Calculated properties

Co2Ca2O5 in P2/c
functional: r2SCAN+U
average volume of calcium atoms by Bader partitioning: 11.6 Å^3
average volume of cobalt atoms by Bader partitioning: 8.8 Å^3
average volume of oxygen atoms by Bader partitioning: 13.7 Å^3

Mg8Rh2Bi3 in Cmmm
functional: DFT (r2SCAN)
mean net atomic charge of Mg from Bader analysis: 1.46 e
mean net atomic charge of Rh from Bader analysis: -3.53 e
mean net atomic charge of Bi from Bader analysis: -1.53 e

C8H12CdCl2N6O6 in P-1
functional: r2SCAN+rVV10
average volume per atom: 10.4 Å^3/atom

Fe3Hf5 in P4/mmm
functional: DFT (r2SCAN)
wavelength of the reflectance dip: 480 nm
minimum reflectance of the dip: 47 %

CuNa4KO2Se in P4/mmm
functional: DFT (r2SCAN)
electron effective mass in the ab plane: 1.1 m₀
electron effective mass along c: 0.49 m₀

Ni2Se in Cmcm
functional: r2SCAN+rVV10
modulus of rigidity (G): 33.5 GPa
Young modulus: 82.3 GPa
Poisson's ratio ν: 0.23
calculated density: 7.08 g/cc
bulk modulus (K): 45.3 GPa
universal anisotropy index A^U: 1.8

CaPdZn2Ge in Imm2
functional: DFT (r2SCAN)
width of the hyperbolic region: 0.00 eV
average interband ε₂ between 800 and 2500 nm: 25

Fe2SrSi2 in Fddd
functional: DFT (r2SCAN)
average volume of strontium atoms by Bader partitioning: 18.2 Å^3
average volume of iron atoms by Bader partitioning: 15.7 Å^3
average volume of silicon atoms by Bader partitioning: 20.2 Å^3